Crystal; Case; Theory; Remark; Average bond angle at the anions bridging octahedra [deg]
Ca-doped SrTiO₃ perovskite (4 Ca replacing Sr per 8 f.u.); one quasi-random cell, (001) film at +3% biaxial strain, space group Pm, pseudocubic axes a ≤ b; r²SCAN+rVV10; "not checked against measurements; the perovskite cell's tilts and polarity may come from its cation order; for one orientation of the dopants"; 159.5